Ti3Pd4Ag (Pmma, no. 51), substitutional Zn on the Pd site (site 2 of 2), 1/16 substitution; r²SCAN; energy of substitution: 0.7 eV
monoclinic Pt3Si, substitutional As on the Si site, 1/8 substitution; r2SCAN+SOC (remark: doubtful: it includes the strain energy of another functional's geometry); energy of substitution: 1.8 eV